Simulation summary

According to r2SCAN meta-GGA, Mn_V in VCo3 in Pm-3m (1 in 8) (remark: doubtful) has a cell length a of 3.526 angstrom and a relative change in volume per atom of 4.424 %.
According to r2SCAN+rVV10, BaCoTe2O8 in C2/m (remark: doubtful) has a harmonic mean of the directional hole effective masses of 2.982 m₀.